Calculated properties

1. baddeleyite-type HfO$_{2}$, Mo$_{\mathrm{i}}$, charge -1, spin 1/2, about C1 symmetry, nucleus: Hf with 7 O at 2.12 to 2.27 Å and 1 Mo at 2.53 Å, 2.53 Å from the atom with the most spin: DFT-HSE06 (remark: hardly checked against measurements for such a metal; the isotropic part lacks core polarization) principal component of A(¹⁷⁷Hf) with the smallest absolute value 7.12 MHz, ¹⁷⁷Hf HFC principal value A$_{ii}$ (second largest in magnitude) 8.55 MHz, ¹⁷⁷Hf A-tensor eigenvalue of largest magnitude 9.60 MHz
2. HfZrO$_{4}$ (Pc, monoclinic), V$_{\mathrm{Zr}}$, polar orthorhombic phase, Hf and Zr in alternate (001) planes, charge -1, spin 1/2, about C1 symmetry, nucleus: Hf with 7 O at 2.02 to 2.39 Å, 2.39 Å from the atom with the most spin: DFT-HSE06 (remark: the state is in doubt; the isotropic part lacks core polarization) principal component of A(¹⁷⁷Hf) with the smallest absolute value -0.91 MHz, ¹⁷⁷Hf HFC principal value A$_{ii}$ (second largest in magnitude) -4.26 MHz, ¹⁷⁷Hf A-tensor eigenvalue of largest magnitude -4.36 MHz